DFT results

| Compound | Symmetry | Method | Bulk modulus B [GPa] |
|---|---|---|---|
| BAl2P2As | I-4m2 | DFT-PBEsol | 98 |
| CdPdAu6 | I4/mmm, tetragonal | PET-OMat-S (machine-learned potential) | 126 |
| ordered ZnSe0.4Te0.6 | R3m, rhombohedral | MACE-MPA-0+D3(BJ) (machine-learned potential) | 53 |
| Rb2SnZn2Te4 | C2/m | DFT-PBEsol | 23 |
| CaZn2Ga2N4 | Cm, monoclinic | DFT-PBEsol | 135 |
| BaPdSbO6 | P312, trigonal | DFT-PBEsol | 93 |
| HfZr3O | Pm-3m | MACE-MPA-0 (machine-learned potential) | 125 |
| Au3Pd2 | I4/mmm | DFT-PBEsol | 188 |